First-principles data

According to SevenNet-l3i5 (machine-learned potential), NpRu2Ge2 (I4/mmm) (remark: without LO-TO splitting) has a highest zone-center phonon of 259 cm-1. At the MACE-MPA-0 (machine-learned potential) level, BaCuBiS₃ (P2₁/m, No. 11) (remark: without LO-TO splitting) shows a highest zone-center phonon of 264 cm-1. At the GGA-PBEsol level, CaLa₂GeO₆ (R3̄, No. 148) (remark: without LO-TO splitting) shows a highest zone-center phonon of 668 cm-1. According to PET-OMat-S (machine-learned potential), WAu₅ (P6̄2m, No. 189) has a lowest optical phonon at the zone centre (negative if imaginary) of 45.92 cm⁻¹.